Calculated properties

| Crystal | Case | Functional | Surface energy per unit area [J/m^2] |
|---|---|---|---|
| Heusler Ru₂TiSn | (110) face, 6.6 Å thick film | r2SCAN | 2.2 |